Computed values

[r2SCAN] GeNb2O6 (R3m, rhombohedral): cell volume per atom = 13.6 Å3/atom
[r2SCAN+rVV10] CsBiGeCl6 (P312, trigonal): cell volume per atom = 35.4 Å3/atom
[r2SCAN+rVV10] C19H17BrO2 (P2_1, monoclinic): cell volume per atom = 9.8 Å3/atom
[r2SCAN] La5Os2O12 (C2/m, monoclinic): cell volume per atom = 15.2 Å3/atom